TaNbSe₅ (space group Pmm2) / PBE / theoretical density 5.958 g/cc / nearest-neighbor distance averaged over all atoms 2.480 angstrom / unit-cell edge length a 4.928 angstrom / unit-cell edge length b 9.432 angstrom / c lattice constant 8.020 angstrom / average distance from the Se site to its first coordination shell 2.564 angstrom
BaAl₂HfO₆ (space group P4/mmm) / MACE-MPA-0 (machine-learned potential) / shear modulus (VRH average) 89.83 GPa / isotropic Young's modulus in the Voigt–Reuss–Hill (VRH) scheme 231.0 GPa / single-crystal elastic constant C11 274.2 GPa / single-crystal elastic constant C12 174.1 GPa / single-crystal elastic constant C13 106.7 GPa / single-crystal elastic constant C33 298.6 GPa